HSE06 run on Mg2La2Sb2C [I4/mmm] finished: electronic density of states near the Fermi level (within about 0.2 eV) = 0.081 states/eV per atom, VRH shear modulus G = 39.46 GPa, E_Hill = 96.59 GPa, elastic tensor component C11 = 118.9 GPa, elastic tensor component C12 = 57.00 GPa, elastic tensor component C13 = 20.48 GPa
PBEsol run on AsSU [I4/mmm] finished: electronic density of states near the Fermi level (within about 0.2 eV) = 1.643 states/eV per atom, DOS spin polarization near E_F = 74.94 %, maximum local spin moment = 1.791 μ_B; vs measured: AsSU (ZrSiS type, P4/nmm): ordered moment 1.2 μB (for U)
MS-B86bl run on Cu3TlS6 [Cmmm] (remark: doubtful: it relaxed to a cell whose proportions differ from the given one's by over 8%) finished: electronic density of states near the Fermi level (within about 0.2 eV) = 0.682 states/eV per atom
SCAN+rVV10 run on ZnIn8 [I4/mmm], at 2 GPa finished: electronic density of states near the Fermi level (within about 0.2 eV) = 0.384 states/eV per atom